Simulation summary

- GaAlAs2 (P-4m2) with C on 12.5% of the Al sites (1.4×10²¹ cm⁻³), ordered alloy, periodic array of neutral dopants, at the undoped r2SCAN lattice, no spin-orbit coupling: LAK on r²SCAN geometries (remark: not checked against measurements) energy shift upon doping of the lowest majority-spin level of the split conduction band minimum -0.122 eV, spectral weight of the lowest sublevel of the split conduction band edge (majority spin) 88 %, ΔE on doping (2nd-lowest sublevel of the split CB edge, majority spin) 0.868 eV, majority-spin spectral weight of the second-lowest level of the split bottom of the conduction band 9 %
- hexagonal La₂O₃, vacancy on the O sublattice complexed with the H interstitial, charge -3, spin 1, on the O site with 4 La at a mean 2.39 Å, about C3v symmetry, nucleus: La with 7 O at 2.37 to 2.79 Å, 3.87 Å from the atom with the most spin, mean of 3 alike: HSE06 (remark: hardly checked against measurements for such a metal; not fully relaxed; the orbital term is left out, and may be large; the isotropic part lacks core polarization) lanthanum-139 principal hyperfine constant closest to zero -1.18 MHz, intermediate-magnitude principal value of the ¹³⁹La hyperfine tensor -1.85 MHz, largest-magnitude principal value of the HFC tensor A(¹³⁹La) 2.95 MHz
- amorphous In-Zn-O with In:Zn = 1:5, Zn atom (bonded to 4 O at 1.96 to 2.06 Å), melt-quench model no. 3, without defects: r²SCAN with semicore states (remark: such values missed their lab check; a learned potential made the glass) ⁶⁷Zn C_Q -12.0 MHz
- a-HfO₂ on a-Al₂O₃, O atom (bonded to 3 Al at 1.79 to 1.96 Å and 1 Hf at 2.39 Å; 1.9 Å into the amorphous Al2O3 from the interface) in a stack: HSE06 ΔSCF (remark: atoms' shifts narrowly missed their lab check; one small model of the interface) ΔBE(O 1s) vs. the amorphous Al₂O₃ interior mean 0.49 eV
- niobium diffusion in the Mo lattice: RPBE (remark: the same calculation in r2SCAN missed its lab check) Arrhenius activation energy for diffusion, including any point-defect formation term 3.99 eV
- hydrogen-passivated Si(100)-2×1 surface with one hydrogen atom on each dimer atom, etch step F2(g) → F (on a further Si) + F (on the site's neighbour Si), with none of the surface's bonds parted (the first reaction of F2 near the Si-Si back bond of (*Si)2(*SiH)SiH; doped with P; P in place of a subsurface Si, two bonds from the site), 1.18 nm² surface cell: r²SCAN+rVV10 (remark: for very heavy doping, and the dopant's effect is uncertain by about 0.1 eV) change in outward dipole moment per cell from the initial surface to the adsorbed products -0.29 e Å
- oxygen interstitial near the interface between orthorhombic Hf₀.₅Zr₀.₅O₂(100) and amorphous SiO₂, amorphous SiO₂ layer, 4.4 Å away from interface 1, bonded to 2 silicon atom(s) when the charge is 0 and 2 when it is -2: HISS (remark: one site in one model; the defect moves or rebonds away from this site; the same calculation in HSE06 missed its lab check) ε(0/-1) above the valence band of orthorhombic-phase Hf₀.₅Zr₀.₅O₂ 3.58 eV
- Ga₂O₃ (amorphous), O atom (bonded to 3 Ga; 3.74 Å from the defect) at an O vacancy (charge +2; the missing O was bonded to 4 Ga; nearest metals Ga at 2.1 Å, Ga at 2.1 Å, Ga at 2.3 Å, Ga at 2.4 Å and Ga at 3.1 Å): r2SCAN (remark: not checked against measurements; a learned potential made the glass; without the cell's charged background, about 0.2 eV higher per unit of positive charge; with the core hole its sign may differ) initial-state chemical shift of the O 1s binding energy from its mean in the defect-free film 0.69 eV, ΔEB(O 1s, initial state) with respect to the same site in the defect-free cell 0.18 eV
- the reaction Ni(CH2CHCH2)2* → Ni(CH2CHCH2)(CH2CCH2)* + H* on Si-terminated NiSi2(111) precovered with 15.6 Ni per nm², 1.15 nm² cell: optB88-vdW//rev-vdW-DF2 (remark: the same calculation in rev-vdW-DF2 missed its lab check on clean surfaces' barriers; an adsorbed state may be short-lived) Ea from the adsorbed reactant 0.95 eV
- cubic diamond (C), Mg–vacancy pair, total spin moment of 0 μB in the 0 charge state and 1 μB in the -1 charge state, with a metastable structure in the -1 charge state: r2SCAN (remark: may be a broken-symmetry spin state) generalised configuration coordinate offset ΔQ between the 0 and -1 charge states 0.38 amu^½ Å, largest atomic displacement between the 0 and -1 charge states 0.04 Å
- the reaction TiCpCl3* → Ti(cyclo[CCHCHCHCH])Cl3* + H* on Si-terminated C49-TiSi2(021) (axes a < c < b): harmonic transition-state theory on r²SCAN+rVV10//rev-vdW-DF2 (remark: the same calculation in rev-vdW-DF2 missed its lab check on barriers; an adsorbed state has a lower form, perhaps behind a barrier; further bonds break past the saddle) log10(kf/s⁻¹) at 200 °C 2.1, log10(kf/s⁻¹) at 300 °C 3.8, log10(kf/s⁻¹) at 400 °C 5.0
- LaF₃ (0001) surface, ligand transfer F* + SiHCl3 → Cl* + SiHFCl2, which hands Cl to a top La atom (originally bonded to 9 F), 1.33 nm² surface cell: HSE06-D3(BJ)//r²SCAN+rVV10 (remark: not checked against measurements) energy of the deepest well located, relative to the separated reactants -1.46 eV